Simulation summary

HfVGe(114) surface (I4/mmm) by PBEsol -> γ_surf 2.33 J m-2
HfWSi (Pnma), (112) surface by r2SCAN -> γ_surf 2.56 J m-2
yttrium indate(21-30) surface (P63cm) by r2SCAN -> γ_surf 1.18 J m-2
GeI2Br2(102) surface (C2/c) by r2SCAN+rVV10 -> γ_surf 0.11 J m-2
triiodoborane(11-23) surface (P63/m) by r2SCAN+rVV10 -> γ_surf 0.12 J m-2
ThRhSb (F-43m), (100) surface by r2SCAN -> γ_surf 1.10 J m-2
Ti3C(103) surface (Immm) by r2SCAN -> γ_surf 1.97 J m-2
cadmium diarsenide(211) surface (I4122) by r2SCAN (remark: perhaps lowered by a distortion) -> γ_surf 0.52 J m-2
AgCd2GaSe4(001) surface (I-42m) by r2SCAN+rVV10 -> γ_surf 0.55 J m-2
LiZnSb (F-43m), (111) surface by r2SCAN (remark: may be polar) -> γ_surf 0.45 J m-2
Mn5B3(114) surface (I4/mcm) by r2SCAN -> γ_surf 2.53 J m-2
Nd2MnGa6(111) surface (Fm-3m) by r2SCAN -> γ_surf 1.21 J m-2